According to DFT-HSE06, the (110) facet of HfSi₂Ta₃ (space group Fmm2, no. 42) (8.8 Å film) (remark: doubtful: it includes the strain energy of another functional's geometry) has a surface energy per unit area of 2.58 J m-2.

According to DFT-PBEsol, the (010) facet of O₄ScY (space group Cm, no. 8) (3.5 Å film) has a surface energy per unit area of 1.16 J m-2.

According to DFT-HSE06, the (101̄0) facet of Cu₂Ni₇ (space group P6̄2m, no. 189) (11.7 Å film) (remark: doubtful: it includes the strain energy of another functional's geometry) has a surface energy per unit area of 1.36 J m-2.

At the r2SCAN+SOC level, the (110) facet of MgScZr₂ (space group P4mm, no. 99) (11.1 Å film) (remark: doubtful: it includes the strain energy of another functional's geometry) shows a surface energy per unit area of 1.40 J m-2.

According to DFT-PBEsol, the (100) surface of LaPdSb2 (space group P4/nmm) (9.0 Å film) has a surface energy per unit area of 0.93 J m-2.

At the SG4 level, the (112̄0) facet of AlPdSr₂ (space group R3m, no. 160) (4.4 Å film) (remark: doubtful: it includes the strain energy of another functional's geometry) shows a surface energy per unit area of 0.66 J m-2.

According to DFT-PBEsol, the (101) facet of GaTi₃Zn₂ (space group P4/mmm, no. 123) (8.1 Å film) has a surface energy per unit area of 2.18 J m-2.

At the DFT-r2SCAN level, the (110) surface of CaScZnGa (space group F-43m) (7.3 Å film) shows a surface energy per unit area of 0.97 J m-2.